At the DFT (PBEsol) level, PdMn2Hf3 in P4/mmm, tetragonal shows a near-Fermi-level density of states (DOS, window half-width ≈ 0.2 eV) of 0.543 states/eV per atom, a VRH shear modulus G of 66.02 GPa, an E_Hill of 176.0 GPa, a second-order elastic constant C11 of 314.3 GPa, a second-order elastic constant C12 of 100.2 GPa and a second-order elastic constant C13 of 115.5 GPa.
According to DFT-LDA, the (001) surface of SrMgGe3 in Cmcm (6.1 Å film) (remark: doubtful) has a near-Fermi-level density of states (DOS, window half-width ≈ 0.2 eV) of 0.448 states/eV per atom.
According to r2SCAN meta-GGA, the (11-20) surface of InAl2 in P-3m1 (7.5 Å film) (remark: doubtful) has a near-Fermi-level density of states (DOS, window half-width ≈ 0.2 eV) of 0.404 states/eV per atom.
According to BLYP, RhIr3 in I4/mmm, tetragonal has a near-Fermi-level density of states (DOS, window half-width ≈ 0.2 eV) of 1.029 states/eV per atom.
According to HSE06 hybrid DFT, ZnIr3Fe2 in P4/mmm, tetragonal has a near-Fermi-level density of states (DOS, window half-width ≈ 0.2 eV) of 0.443 states/eV per atom, a spin polarization P close to the Fermi level of -9.04 % and a largest atomic spin magnetic moment of 3.453 μB.
According to HISS, the NiCa6As2(10-10) surface in P-62m, hexagonal (film 6.8 angstroms in thickness) has a near-Fermi-level density of states (DOS, window half-width ≈ 0.2 eV) of 0.491 states/eV per atom.
At the DFT (PBEsol) level, the (110) surface of Au3Cu2 in I4/mmm (6.0 Å film) shows a near-Fermi-level density of states (DOS, window half-width ≈ 0.2 eV) of 0.344 states/eV per atom.
According to vdW-DF-cx, In5Ti4Sc in P4/mmm, tetragonal (remark: doubtful) has a near-Fermi-level density of states (DOS, window half-width ≈ 0.2 eV) of 0.925 states/eV per atom and a largest atomic spin magnetic moment of 0.000 μB.
According to r2SCAN meta-GGA, the Au7Pd2Ca3(100) surface in C2/m, monoclinic (film 9.0 angstroms in thickness) has a near-Fermi-level density of states (DOS, window half-width ≈ 0.2 eV) of 0.318 states/eV per atom.
According to DFT (PBEsol), the Ni2Sr2As2N(010) surface in C2/m, monoclinic (film 4.0 angstroms in thickness) has a near-Fermi-level density of states (DOS, window half-width ≈ 0.2 eV) of 0.594 states/eV per atom.
At the DFT (PBEsol) level, the AgGdSi(10-10) surface in P-62m, hexagonal (film 18.1 angstroms in thickness) shows a near-Fermi-level density of states (DOS, window half-width ≈ 0.2 eV) of 0.310 states/eV per atom, a spin polarization P close to the Fermi level of 1.30 % and a largest atomic spin magnetic moment of 6.996 μB.
At the r2SCAN+rVV10 level, the AlNi2Nb(110) surface in P4/mmm, tetragonal (film 9.8 angstroms in thickness) shows a near-Fermi-level density of states (DOS, window half-width ≈ 0.2 eV) of 0.638 states/eV per atom.